compound & space group & functional & hole mass in the heaviest direction [mₑ] & holes' distance to the next band at their edge [eV] & electrons' least distance to the next band, among the states near their edge [eV] & holes' least distance to the next band, among the states near their edge [eV] & distance from the electrons' edge to the other spin's [eV] & distance from the holes' edge to the other spin's [eV] \\
\hline
orthorhombic NaPbLaSe$_{3}$ & Cmcm & a calculation of effective masses (r2SCAN on HSE06's structure, without spin-orbit coupling) & 47.69 & 0.00 & 0.00 & 0.00 & 0.00 & 0.00 \\